Simulation summary

r2SCAN+rVV10 predicts that the etch step (*O)2SiF2 + Cl2(g) → (*O)SiClF2 + *OCl (Cl2 breaking the Si-O back bond; once the site has reacted with 1 HF) on amorphous SiO2 with 1.4 × 10¹⁴ free OH groups/cm² (fourfold-coordinated Si, initially 1.58/1.58 Å from its F neighbors and 1.59/1.61 Å from its O neighbors, 1.61 Å bond dissociates, 1.45 nm² simulation cell) (remark: one patch of a glass that a learned potential made; one site of one small amorphous model; other bonds change too; the surface is metastable, as it has a lower form; so low a frequency is only rough) has a lower bound on the wavenumber of the unstable (imaginary) mode at the TS of 158 cm⁻¹.